DFT results

PuIrH3 (P-1) / r²SCAN shifted to the HSE06 gap / refractive index in the long-wavelength limit 4.48 / ε_inf 20.1 / refractive index at 589 nm 4.25 / long-wavelength refractive-index anisotropy 0.965 / Δn at 589 nm 1.561 / direct absorption edge (α = 1 μm⁻¹) 0.83 eV
BaSr4U3O14 (Cmce) / r²SCAN shifted to the HSE06 gap + spin-orbit coupling / refractive index in the long-wavelength limit 1.94 / ε_inf 3.78 / refractive index at 589 nm 1.99 / long-wavelength refractive-index anisotropy 0.022 / Δn at 589 nm 0.017 / Abbe no. 30
Sr(ClO4)2·9H2O (Cmcm) / r²SCAN+rVV10 shifted to the HSE06 gap / refractive index in the long-wavelength limit 1.52 / ε_inf 2.32 / refractive index at 589 nm 1.53 / long-wavelength refractive-index anisotropy 0.004 / Δn at 589 nm 0.004 / Abbe no. 83
BiMgTaO5 (Pbca) / r²SCAN shifted to the HSE06 gap + spin-orbit coupling / refractive index in the long-wavelength limit 2.17 / ε_inf 4.70 / refractive index at 589 nm 2.24 / long-wavelength refractive-index anisotropy 0.036 / Δn at 589 nm 0.049 / Abbe no. 23
C11H18O3S2 (C2) / r²SCAN+rVV10 shifted to the HSE06 gap / refractive index in the long-wavelength limit 1.68 / ε_inf 2.82 / refractive index at 589 nm 1.70 / long-wavelength refractive-index anisotropy 0.066 / Δn at 589 nm 0.070 / Abbe no. 48
Li10N3At (P-6m2) / r²SCAN shifted to the HSE06 gap / refractive index in the long-wavelength limit 2.22 / ε_inf 4.93 / refractive index at 589 nm 2.43 / long-wavelength refractive-index anisotropy 0.001 / Δn at 589 nm 0.043 / direct absorption edge (α = 1 μm⁻¹) 2.64 eV
C13H14O3S (P-1) / r²SCAN+rVV10 shifted to the HSE06 gap / refractive index in the long-wavelength limit 1.76 / ε_inf 3.09 / refractive index at 589 nm 1.80 / long-wavelength refractive-index anisotropy 0.273 / Δn at 589 nm 0.322 / Abbe no. 23
SrLaMnTiO6 (Pc) / r²SCAN+U shifted to the HSE06 gap / refractive index in the long-wavelength limit 2.23 / ε_inf 4.95 / refractive index at 589 nm 2.35 / long-wavelength refractive-index anisotropy 0.049 / Δn at 589 nm 0.095 / direct absorption edge (α = 1 μm⁻¹) 2.61 eV
NaAuS4O14 (P2_1/c) / r²SCAN shifted to the HSE06 gap / refractive index in the long-wavelength limit 1.69 / ε_inf 2.85 / refractive index at 589 nm 1.73 / long-wavelength refractive-index anisotropy 0.172 / Δn at 589 nm 0.216 / Abbe no. 19
C2H6S2 (P2_1/c) / r²SCAN+rVV10 shifted to the HSE06 gap / refractive index in the long-wavelength limit 1.76 / ε_inf 3.11 / refractive index at 589 nm 1.79 / long-wavelength refractive-index anisotropy 0.142 / Δn at 589 nm 0.157 / Abbe no. 36
Rb5Au3O2 (Pbam) / r²SCAN+rVV10 shifted to the HSE06 gap / refractive index in the long-wavelength limit 2.02 / ε_inf 4.09 / refractive index at 589 nm 2.16 / long-wavelength refractive-index anisotropy 0.048 / Δn at 589 nm 0.051 / direct absorption edge (α = 1 μm⁻¹) 2.14 eV
Cu2(SO4)3 (R-3) / r²SCAN shifted to the HSE06 gap / refractive index in the long-wavelength limit 2.46 / ε_inf 6.08 / refractive index at 589 nm 2.77 / long-wavelength refractive-index anisotropy 0.037 / Δn at 589 nm 0.930 / direct absorption edge (α = 1 μm⁻¹) 1.72 eV
Ce2PbAt2 (P-3m1) / r²SCAN+rVV10 shifted to the HSE06 gap / refractive index in the long-wavelength limit 3.64 / ε_inf 13.2 / refractive index at 589 nm 2.40 / long-wavelength refractive-index anisotropy 0.709 / Δn at 589 nm 0.635 / direct absorption edge (α = 1 μm⁻¹) 0.60 eV
Cd3SnBr8 (R-3m) / r²SCAN+rVV10 shifted to the HSE06 gap / refractive index in the long-wavelength limit 2.08 / ε_inf 4.34 / refractive index at 589 nm 2.16 / long-wavelength refractive-index anisotropy 0.053 / Δn at 589 nm 0.059 / Abbe no. 18
Cu2MnZr8(PO4)12 (P-1) / r²SCAN+U shifted to the HSE06 gap / refractive index in the long-wavelength limit 1.68 / ε_inf 2.83 / refractive index at 589 nm 1.70 / long-wavelength refractive-index anisotropy 0.012 / Δn at 589 nm 0.014 / Abbe no. 45
Rb3Nd2TbS6 (C2/m) / r²SCAN+rVV10 shifted to the HSE06 gap / refractive index in the long-wavelength limit 2.16 / ε_inf 4.66 / refractive index at 589 nm 2.26 / long-wavelength refractive-index anisotropy 0.101 / Δn at 589 nm 0.129 / Abbe no. 14
CaGe7N10 (Pc) / r²SCAN shifted to the HSE06 gap / refractive index in the long-wavelength limit 2.06 / ε_inf 4.24 / refractive index at 589 nm 2.11 / long-wavelength refractive-index anisotropy 0.031 / Δn at 589 nm 0.033 / Abbe no. 29
C6H4Cl2MnN2 (P2_1/c) / r²SCAN+rVV10 shifted to the HSE06 gap / refractive index in the long-wavelength limit 1.71 / ε_inf 2.94 / refractive index at 589 nm 1.75 / long-wavelength refractive-index anisotropy 0.314 / Δn at 589 nm 0.346 / Abbe no. 28
KNa2SbF6 (R3) / r²SCAN shifted to the HSE06 gap / refractive index in the long-wavelength limit 1.52 / ε_inf 2.31 / refractive index at 589 nm 1.54 / long-wavelength refractive-index anisotropy 0.040 / Δn at 589 nm 0.044 / Abbe no. 38
Rb2S2 (Immm) / r²SCAN+rVV10 shifted to the HSE06 gap / refractive index in the long-wavelength limit 1.74 / ε_inf 3.02 / refractive index at 589 nm 1.79 / long-wavelength refractive-index anisotropy 0.197 / Δn at 589 nm 0.223 / Abbe no. 19
Fe2(SeO4)3 (P2_1/c) / r²SCAN+U shifted to the HSE06 gap / refractive index in the long-wavelength limit 1.87 / ε_inf 3.49 / refractive index at 589 nm 1.92 / long-wavelength refractive-index anisotropy 0.004 / Δn at 589 nm 0.006 / Abbe no. 20
Cs2C2 (P-62m) / r²SCAN shifted to the HSE06 gap / refractive index in the long-wavelength limit 1.74 / ε_inf 3.03 / refractive index at 589 nm 1.78 / long-wavelength refractive-index anisotropy 0.119 / Δn at 589 nm 0.134 / Abbe no. 25
LiScUSe4 (Imma) / r²SCAN+rVV10 shifted to the HSE06 gap / refractive index in the long-wavelength limit 2.46 / ε_inf 6.03 / refractive index at 589 nm 2.79 / long-wavelength refractive-index anisotropy 0.098 / Δn at 589 nm 0.373 / direct absorption edge (α = 1 μm⁻¹) 2.08 eV
MgCr2O2(PO4)2 (P-1) / r²SCAN+U shifted to the HSE06 gap / refractive index in the long-wavelength limit 2.44 / ε_inf 5.97 / long-wavelength refractive-index anisotropy 1.219 / Δn at 589 nm 1.086 / direct absorption edge (α = 1 μm⁻¹) 1.67 eV / calculated optical absorption onset relative to E_g 0.45 eV